DFT results

Within r2SCAN, H interstitial near the amorphous HfO2/amorphous InGa3Zn2O8 interface (0.6 Å into the amorphous InGa3Zn2O8 from interface 2, bonded to 1 O at charge +1, bonded to 1 Ga + 1 Hf at charge -1) (remark: one site in one model; one charge is only metastable; the same calculation in HSE06 missed its lab check) is found to have a transition level above valence band of amorphous InGa3Zn2O8 (+1/0) of 4.30 eV.
Within HSE06, O vacancy with 2 added H atoms near the amorphous Al2O3/amorphous InGa3Zn2O8 interface (4.9 Å into the amorphous InGa3Zn2O8 from interface 1) (remark: one site in one model; the glass itself may hold the carrier; the passivant doesn't stay bonded at the defect; a nearby site is lower; a lower state of another sort isn't counted; includes a wider rearrangement of the stack; an unsure charge correction; this method missed its lab check) is found to have a transition level above valence band of amorphous InGa3Zn2O8 (+4/+3) of 2.72 eV.